Calculated properties

With r²SCAN with HSE06 band edges, we obtain for Er on Al's site in GaAl3P4 (P-43m) (an ordered alloy, in the growth that favours it most, with chemical potentials relative to the elements of -2.61 eV for Er and -0.44 eV for Al) (remark: the guest's 4f shell is frozen; not checked against measurements) a formation energy at the VBM for charge state 0 of 2.23 eV and a formation energy (EF = Eg/2) of 2.23 eV.
With DD-RSH-CAM, we obtain for N_C in diamond (C) (remark: this method missed its lab check) an E(+1/0) - E_VBM of 3.61 eV, an E_CBM - E(+1/0) of 1.95 eV, an E(0/-1) - E_VBM of 4.73 eV and an E_CBM - E(0/-1) of 0.83 eV. In experiments on C (diamond, Fd-3m), the defect level below the conduction band is 1.7 eV (for N, deep donor).
With transition-state theory on ωB97M-V//r²SCAN+rVV10, we obtain for tetrakis(dimethylamido)hafnium adsorbed on a full inhibitor layer of butanal (bound by butanal + H* → C4H9O*; 3.0 per nm²) on hydroxylated m-ZrO2(-111), bridging OH coverage 4.5 nm⁻² (in-plane cell area 1.33 nm², pressure of the gas 10 Pa) (remark: not checked against measurements; with estimated vibrations) a base-10 logarithm of the equilibrium fractional coverage of the intact adsorbate at 250 °C, without reactions of -7.3.
Calculations on wurtzite ZnO(0001) hydroxylated with 5.6 bridging OH per nm², after substitution of 0.9 OH per nm² by Cl (1.08 nm² slab cell) with r²SCAN+rVV10 (remark: a rebuilt layer, which a real surface needn't reach; the polar slab has an unscreened field) yield a Q_Bader (mean, before modification) of surface Zn that ends up bonded to 1 added Cl of 1.31 e, a mean net atomic charge (Bader) after modification, surface Zn with 1 added Cl neighbours of 1.26 e, a mean Zn–O back-bond length before modification, for back bonds that stay intact, surface Zn bonded to 1 of the added Cl of 1.986 Å and a ⟨d(Zn–O)⟩ of the intact back bonds after modification for surface Zn bonded to 1 of the added Cl atoms of 1.959 Å.
Calculations on an interfacial Si dangling bond with two Si and one Ge neighbours at HfO2/SiO2 on Si0.75Ge0.25(001) coherently strained to Si (0.4 Å into the Si0.75Ge0.25 from interface 1, the upper (001) face of Si0.75Ge0.25 against SiO2, total charge 0, reaction: Si• + H2 → Si-H + H) with hybrid DFT (HSE06) (remark: one path at one site in one model; the released atom ends up bonded, not free; this method missed its lab check) yield a relative energy of the initial state (zero: separated neutral dangling bond and H2 gas molecule) of -0.21 eV, an energy at the top of the minimum-energy path relative to the unreacted neutral dangling bond and isolated H2 of 1.16 eV and a reaction energy at infinite separation of reactants and products of 1.07 eV.
Calculations on the gas-phase dissociation HfH(iPr)3⁻ → Hf(iPr)3⁻ + H with ωB97M-V//ωB97X-D3(BJ) (remark: not checked against measurements; the ion is at best metastable) yield a dissociation energy D_0 of 3.09 eV.
Calculations on a surface Ru atom (bonded to 9 Ru, and to C of the adsorbate; 0.1 Å above the adsorbate-free surface's top heavy atom) beside reacted COS (split into CO (on Ru) and S (on Ru)) on clean Ru(0001) surface (θ = 0.99 nm⁻²) with r²SCAN on r²SCAN+rVV10 geometries (remark: other products may be lower) yield a net Bader charge of the ruthenium atom in the ground state of 0.07 e and a Bader charge of Ru with the core hole (hole charge included) of -0.24 e.
Calculations on the reaction O-H* + MoO2Cl2 → O-MoO2Cl* + HCl at a full inhibitor layer of 2,2,6,6-tetramethyl-3,5-heptanedione (enol) (bound by Hthd + OH* → C11H19O2* + H2O; 1.4 per nm²) on amorphous SiO2 with 4.1 OH per 100 Å² of surface (in-plane cell area 1.45 nm², pressure of the gas 10 Pa) with transition-state theory on rev-vdW-DF2//r²SCAN+rVV10 (remark: not checked against measurements; one patch of a glass that a learned potential made; the reference layer relaxed to a lower form; the slab has a lower form; with estimated vibrations) yield an activation energy of the reaction from the adsorbed state, from the local Arrhenius slope at 400 °C of 0.80 eV, a log10(k/s⁻¹) from the adsorbed state at 400 °C of 7.2, a log10 of the backward rate constant (s⁻¹) at 400 °C of 10.4 and a log10 of the reactive sticking probability at 400 °C of -7.3.
Calculations on polar o-HfO2 with 3.12% of the cations replaced by C (cell and ions relaxed to zero stress, single Hf31CO64 SQS cell) with HSE06 on r²SCAN+rVV10 geometries (remark: not checked against measurements) yield a calculated electronic band gap (counting any defect levels) of 5.54 eV.
With ωB97M-V//ωB97X-D3(BJ), we obtain for gaseous V(OMe)3 (name: trimethoxovanadium) a V 3d weight in the hole orbital created by vertical ionization of 78 %, an O 2p weight in the hole orbital created by vertical ionization of 15 % and a root-mean-square orbital radius r_rms of the electron removed by vertical ionization of 1.2 Å.
Calculations on an O atom (of a hydroxyl; neighbours Zn at 1.99 Å (which has 5 O), Ga at 2.01 Å (5 O), Zn at 2.25 Å (4 O); H at 0.989 Å; 0.99 Å from the defect) at interstitial H (charge +1; as a hydroxyl; nearest metals Ga at 2.5 Å, Zn at 2.5 Å, Zn at 2.7 Å, Ga at 2.7 Å and Ga at 2.8 Å) in amorphous InGaZnO4 with r²SCAN with half a core hole (remark: such values missed their lab check; a learned potential made the glass; includes a lasting rearrangement of the glass) yield an O K-edge onset energy relative to that of the same atom in the defect-free cell of 1.84 eV and an O K-edge XAS centroid shift vs. the same atom in the defect-free structure of 1.34 eV.
With r²SCAN+rVV10, we obtain for polar o-ZrO2 with 3.12% of the cations replaced by Ce (zero stress, single Zr31CeO64 SQS, homogeneous polarization switching via Pbcm, O ions crossing the cation planes) (remark: not checked against measurements) a ferroelectric switching barrier of 128.7 meV per formula unit, a ΔE between final and initial polarization states, E_final − E_initial, with dopants kept on their original sites of -0.1 meV per formula unit and a spontaneous polarization Ps (half the switched charge along c) of 67.2 μC cm⁻².
With r²SCAN+rVV10, we obtain for MeSO3H adsorbed on bare TiN(100) (not dissociated, surface concentration 0.86E14 cm-2) (remark: at best metastable, as a reacted form is lower in r2SCAN+rVV10) a sum of the net atomic Bader charges over the adsorbate of -0.06 e and a Δφ upon adsorption of -0.31 eV.
With rev-vdW-DF2 on r²SCAN+rVV10 geometries, we obtain for one H2 molecule in Si40O70 model of amorphous SiOₓ with x = 1.75 (remark: not checked against measurements; the glass is a bond-switching model) a median over 5 cells of the minimum solution energy (relative to the free gas, negative if bound) of -0.14 eV.
With r²SCAN+rVV10, we obtain for R-type (parallel) bilayer InSe sliding from the AbbA BccB state to the AbbA CaaC state (anion sites in capitals, lowest plane first, at a biaxial strain of -2%) (remark: not checked against measurements) a maximum interlayer shear stress of 274 MPa, a 2D elastic tensor component C11 of one layer of 67.5 N/m and a 2D elastic tensor component C12 of one layer of 22.0 N/m.
With r²SCAN+rVV10, we obtain for the reaction Si-O + HF → Si-F + H-O of one molecule with one Si-O bond in organosilicate glass (SiCOH) with CH3/Si = 1/3 (Si30C10O55H30 model) (in the reactant complex for cleavage of one typical Si–O bond (length 1.62 Å, Si–O–Si angle 132°, Si center bound to 4 O, departing O to 2 Si)) (remark: the glass is a bond-switching model) a partial charge of the attacked silicon from Bader analysis of 3.27 e, a leaving O Bader charge of -1.62 e, a Bader charge of the fluorine from the molecule of -0.79 e and a partial charge (Bader) on the transferred H of 0.76 e.
With PBE0-D3(BJ)//ωB97X-D3(BJ), we obtain for dissociative electron attachment to gas-phase RhFCl yielding Cl⁻ and RhF (remark: not checked against measurements) a thermochemical threshold Eth(0 K) of 0.10 eV.
With LAK + Boltzmann transport with a constant mean free path, we obtain for Ta5N6 (P63/mcm) (r2SCAN structure) (remark: the same calculation in r2SCAN missed its lab check) an apparent carrier conc. n_Hall at 295 K (from magnitude of avg. RH) of 1.56 ×10²² cm⁻³ and a μH/λ at 295 K (mean free path λ in nm) of 2.22 cm²/Vs.
With rev-vdW-DF2, we obtain for Cp adsorbed on Co(0001) (remark: this method missed its lab check) a ΔE_form (ref. CH4(g) and H2(g)) of 4.25 eV.
With hybrid DFT (HSE06), we obtain for the As_Si–As_Si pair in Si (global-minimum configuration found for each charge state) (remark: the pair may not be bound) a (+2/+1) charge transition level above the VBM at -1.5% hydrostatic volume change of 0.545 eV, a (+2/+1) charge transition level above the VBM at +1.5% hydrostatic volume change of 0.534 eV, an ε(+2/+1) − E_VBM at -2% (001) biaxial strain, lowest-energy orientation of 0.431 eV, an ε(+2/+1) − E_VBM at +2% (001) biaxial strain, lowest-energy orientation of 0.342 eV, an ε(+2/+1) − E_VBM for the lowest-energy orientation under [110] uniaxial stress at -1% strain of 0.438 eV and an ε(+2/+1) − E_VBM for the lowest-energy orientation under [110] uniaxial stress at +1% strain of 0.462 eV.
With DFT (r2SCAN), we obtain for an In atom (bonded to 5 O at 2.05 to 2.24 Å) (the higher in coupling of 2 such) in a-InGaO (In:Ga = 3:1) (pristine, quenched model 3) (remark: such values missed their lab check, which had only other elements; a learned potential made the glass) a C_Q(¹¹⁵In) of 310 MHz and an asymmetry parameter η of the electric field gradient tensor of 0.65.
Calculations on Ge–O bond cleavage in Ge(OH)3-OSi(OH)3 (a cluster model of SiGe oxide) by HCl in aqueous solution (reactants plus 3 explicit H2O, preformed etchant complex conc. 1 M, associative mechanism) with ωB97M-V/SMD//B3LYP-D4 (remark: this method missed its lab check) yield a gas-phase electronic contribution to the activation free energy at 25 °C of -129.8 kJ/mol, an implicit solvation contribution to the free energy barrier at 25 °C of 91.6 kJ/mol, a zero-point energy contribution to the Gibbs free energy of activation at 25 °C of 8.9 kJ/mol, a thermal enthalpy contribution to the Gibbs free energy of activation at 25 °C of 1.7 kJ/mol and a −TΔS‡ at 25 °C of 51.0 kJ/mol.
Calculations on the formation of [Fe(HS)(H2O)5]²⁺ from [Fe(H2O)6]³⁺ and HS⁻ in aqueous solution with release of H2O (ligand, in any protonation state: sulfide) with LC-ωPBE-D3(BJ)/SMD//B3LYP-D4 with no outer waters (remark: the same calculation in ωB97M-V/SMD missed its lab check; the method's mean absolute error on like measurements is 8.8 log units) yield a log stability constant (log₁₀ K) at 25 °C of 23.8.
With dielectric-dependent range-separated hybrid r²SCAN, we obtain for a vacancy of Sn in free-standing monolayer SnO (remark: the defect holds the carrier little better than the perfect sheet does; the same atoms are lower as another defect; an unsure charge correction; such values missed their lab check) an E(+2/+1) - E_VBM of 0.51 eV, an E_CBM - E(+2/+1) of 5.11 eV and an ε(+2/+1) − E_vac of -6.54 eV.
With DD-PBE0, we obtain for one added water molecule (whole or as two hydroxyls) in amorphous In-Ga-Zn oxide (In:Ga:Zn = 1:3:6) (at a site beside a void where it rests at charge 0 as two hydroxyls, with O bonded to Zn at 1.95 Å, Zn at 1.99 Å, Ga at 2.29 Å, and O bonded to Zn at 1.95 Å, Zn at 2.02 Å) (remark: a learned potential made the glass; not checked against measurements, and a related check on crystals missed; one site in one model) a ΔE(molecule → 2 OH) of -0.02 eV.
With LDA on r²SCAN+rVV10 geometries, we obtain for a free-standing (100) film of 8 cation layers cut from tetragonal (P42/nmc) HfO2 (indexed on a 3.6 × 3.6 × 5.2 Å cell, with 3 H2O taken up on each face per 37 Å² cell) (remark: not checked against measurements) an E(parent bulk) − E(monoclinic P21/c bulk) of 114.6 meV per cation.
With transition-state theory on r²SCAN+rVV10, we obtain for the reaction [C2H5O]* + MoO2Cl2 → Cl* + [C2H5O]MoO2Cl at a full inhibitor layer of ethanol (bound by EtOH + OH* → C2H5O* + H2O; 4.7 per nm²) on amorphous Ta2O5 with 4.7 OH per nm² (1.27 nm² cell, gas at 10 Pa) (remark: not checked against measurements; from a constrained structure, not a true saddle; one patch of a glass that a learned potential made; the adsorbed product is only the whole precursor, with a bridging ligand; the products lie above the transition state; the slab has a lower form; with estimated vibrations) a log10 of the net rate per site in s⁻¹ at 250 °C, for this reaction in the absence of competing ones of 3.5, a log10 of the net rate per site in s⁻¹ at 400 °C, for this reaction in the absence of competing ones of 2.5 and a log10 of the net rate per site in s⁻¹ at 550 °C, for this reaction in the absence of competing ones of 1.7.
With transition-state theory on PBE0-D3(BJ) with Lindemann falloff, we obtain for the gas-phase reaction Al(N(CH3)2)(C2H5)2 → AlH(C2H5)2 + CH3NCH2 (remark: the same calculation in ωB97M-V missed its lab check on main-group rates; the saddle lies below the separated products) a log10 of the rate constant in s⁻¹ at 300 °C in 100 Pa of N2 of -1.5.
With DFT (r2SCAN), we obtain for a Ga atom (neighbours O at 1.83, 1.85 and 1.89 Å; H at 1.57 Å; nearest metal Ga at 3.00 Å; 1.57 Å from the defect) at an O vacancy holding one H (charge +1; as H on metal; the missing O was bonded to 2 Ga and 2 Zn; nearest metals Ga at 1.8 Å, Zn at 2.1 Å, Ga at 2.4 Å, Zn at 2.6 Å and Ga at 3.4 Å) in amorphous Ga-Zn oxide (Ga:Zn = 2:1) (remark: not checked against measurements; a learned potential made the glass; without the cell's charged background, about 0.2 eV higher per unit of positive charge; with the core hole its sign may differ) a Ga 1s binding energy shift without final-state effects, relative to the Ga average in the defect-free film of 0.11 eV and an initial-state Ga 1s core-level binding energy shift relative to the same atom in the defect-free structure of 0.09 eV.
Calculations on MoCl5 adsorbed on a full inhibitor layer of acetic acid (bound by AcOH + OH* → C2H3O2* + H2O; 5.4 per nm²), less one molecule per cell, on amorphous Al2O3 with 7.2 OH per 100 Å² of surface (in-plane cell area 1.11 nm²) with r²SCAN+rVV10 (remark: not checked against measurements; includes a rearrangement of the surface; one patch of a glass that a learned potential made; the reference layer relaxed to a lower form; the slab has a lower form) yield a molecular adsorption energy (negative if bound) of -1.26 eV.
Calculations on Ti_Ga in GaAs (charge state +1, free-carrier scattering neglected, defect concentration 1 × 10²⁰ cm⁻³) with HSE06 (partly with r²SCAN force constants) + T-matrix and Boltzmann transport (remark: the same calculation in r2SCAN missed its lab check on dopants that give free carriers; the defect's scattering is probably a little low; from a small supercell, whose images affect the defect strongly) yield a κL reduction at 300 K of 37 % and an increase in thermal resistivity at 300 K of 13 m K/kW.
With r²SCAN+rVV10, we obtain for wurtzite AlN with B on 16.7% of the cation sites (stress-free, one quasi-random Al40B8N48 cell, single domain) (remark: this method missed its lab check) a d33 of 3.9 pm/V, a d31 of -1.6 pm/V, a d15 of -1.0 pm/V and an effective piezoelectric coefficient d33,f of a clamped film along c of 2.92 pm/V.